{"formula": "F2 on chlorinated m-HfO2(-111) with 2.3 on-top and 6.9 bridge-bonded Cl per nm²", "case": "molecular adsorption, coverage 0.76 nm⁻²", "xc": "r2SCAN+rVV10", "remark": "at best metastable, as a reacted form is lower in r2SCAN+rVV10", "shortest bond from adsorbate F to surface Cl [Å]": 2.27, "largest change in F-F bond length on adsorption [Å]": 0.142}
{"formula": "tungsten carbide (WC)", "sg": "P-6m2", "case": "unsupported 4.12-nm-thick nanosheet with (0001) faces, made, 29 atomic planes, both outermost planes W, [11-20] transport at 300 K", "xc": "PBEsol + non-self-consistent spin-orbit coupling on rescaled r2SCAN geometries", "remark": "not checked against measurements", "ballistic conductance per width [G₀/nm]": 17.5, "ballistic conductance per cross-sectional area [×10¹⁵ S/m²]": 0.331, "ratio to the bulk's ballistic conductance per area": 1.11, "ratio to the bulk's conductivity (at the same constant relaxation time)": 1.06}
{"formula": "diamond cubic Si", "sg": "Fd-3m", "case": "interstitial Ru, charge -1, spin 1/2, about D2d symmetry, nucleus: Si with 4 Si at 2.35 to 2.38 Å and 1 Ru at 2.68 Å, 2.68 Å from the atom with the most spin, mean of 2 alike", "xc": "DD-PBE0 on HSE06 geometries", "net spin on the atom (in its Voronoi cell) [electrons]": -0.001}
{"formula": "wurtzite AlN", "sg": "P63mc", "case": "B on Al's site, charge +1, spin 1/2, about Cs symmetry, nucleus: Al with 4 N at 1.88 to 1.90 Å, 4.62 Å from the atom with the most spin, mean of 2 alike", "xc": "DD-PBE0 on HSE06 geometries", "quadrupole coupling eQVzz/h of ²⁷Al [MHz]": 1.36, "net spin on the atom (in its Voronoi cell) [electrons]": 0.003}
{"formula": "isolated neutral O–Pt atom pair", "case": "lowest-energy state found, classical scattering from the repulsive branch, as a function of c.m. collision energy", "xc": "scalar-relativistic CCSD(T)", "remark": "not checked against measurements", "momentum-transfer cross section (at 100 eV) [Å²]": 2.86, "momentum-transfer cross section (at 300 eV) [Å²]": 1.79, "momentum-transfer cross section (at 1000 eV) [Å²]": 0.956, "momentum-transfer cross section (at 3000 eV) [Å²]": 0.466}
{"formula": "zinc-blende BP", "sg": "F-43m", "case": "Sb on P's site, neutral, 1e20 defects/cm³", "xc": "HSE06 (partly with r2SCAN force constants) + T-matrix and Boltzmann transport", "remark": "the same calculation in r2SCAN missed its lab check", "lattice thermal conductivity at 300 K (with only the defect's mass change) [W/(m K)]": 161, "lattice thermal conductivity at 300 K (with only the defect's force-constant change) [W/(m K)]": 442}
{"formula": "a-SiO2 slab with 4.1 surface OH per nm²", "case": "TiCl4 adsorbed on a full inhibitor layer of acetic acid (bound by AcOH + OH* → C2H3O2* + H2O; 3.4 per nm²), cell footprint 1.45 nm²", "xc": "transition-state theory on r2SCAN+rVV10", "remark": "not checked against measurements; one patch of a glass that a learned potential made; the slab has a lower form; with estimated vibrations", "Arrhenius activation energy of molecular desorption (250 °C) [eV]": 0.84, "log10 of the prefactor of molecular desorption in s⁻¹ (250 °C)": 17.6, "log10 of the rate constant of molecular desorption in s⁻¹ (150 °C)": 7.7, "log10 of the rate constant of molecular desorption in s⁻¹ (250 °C)": 9.6, "log10 of the rate constant of molecular desorption in s⁻¹ (350 °C)": 10.9}
{"formula": "a free-standing (101) film of 5 cation layers cut from polar orthorhombic (Pca21) ZrO2", "case": "polar axis c, bare, faces named by its polarization as cut", "xc": "r2SCAN+rVV10", "remark": "not checked against measurements; the film left that phase as it relaxed, and what it became depends on the search", "mean bond length of O bound to 2 cations (at the polarization's negative face) [Å]": 2.02, "mean Bader charge of O bound to 2 cations (at the polarization's negative face) [e]": -1.26, "mean bond length of O bound to 3 cations (at the polarization's negative face) [Å]": 2.12, "mean Bader charge of O bound to 3 cations (at the polarization's negative face) [e]": -1.32}
{"formula": "scandium trialuminide (Al3Sc)", "case": "close-packed A-step edge (square microfacet) on the (111) face, L12 structure, unreconstructed, one layer high, from the vicinal (112) surface with terraces 6.7 Å wide, second lowest-energy edge termination in PBEsol at midway chemical potentials, whose least coordinated atom is Al with 7 neighbours, with 0.33 fewer Sc atoms per period than the crystal and its terraces would have", "xc": "r2SCAN+rVV10 on rescaled PBEsol geometries", "remark": "this method missed its lab check", "step formation energy per period (chemical potentials midway between the pure elements' limits) [meV]": 900, "step formation energy per length (chemical potentials midway between the pure elements' limits) [meV/Å]": 156.0, "step formation energy per period (Al-rich, at pure Al's chemical potential) [meV]": 575, "step formation energy per period (Sc-rich, at pure Sc's chemical potential) [meV]": 1226}
{"formula": "gaseous Li(MeCp)⁺", "case": "doublet, cation of: (methylcyclopentadienyl)lithium", "xc": "ωB97X-D3(BJ)", "Hirshfeld charge on the Li atom [e]": 0.58, "Hirshfeld charge on the methylcyclopentadienyl ligand [e]": 0.42, "Hirshfeld spin population on the Li atom": 0.04, "Hirshfeld spin population on the methylcyclopentadienyl ligand": 0.96}
{"formula": "polar o-Hf0.5Zr0.5O2 with 9.38% of the cations replaced by Ge", "case": "zero pressure, single Zr15Hf14Ge3O64 SQS realization, uniform (no nucleation or domain walls) switching via Pbcm with through-plane O displacement past the cations", "xc": "r2SCAN+rVV10", "remark": "not checked against measurements", "switching barrier [meV per formula unit]": 175.3, "energy of the reversed state relative to the start, with the dopants left in place [meV per formula unit]": -0.9, "spontaneous polarization (half the charge switched along c) [μC/cm²]": 82.5}
{"formula": "V_O with added H near the a-HfO2/a-InGa3Zn2O8 interface", "case": "distance from interface 1 into the amorphous InGa3Zn2O8: 1.4 Å", "xc": "HISS", "remark": "one site in one model; a metastable level in HSE06; the passivant doesn't stay bonded at the defect; includes a wider rearrangement of the stack; the same calculation in HSE06 missed its lab check", "transition level above valence band of amorphous InGa3Zn2O8 (+2/+1) [eV]": 2.73}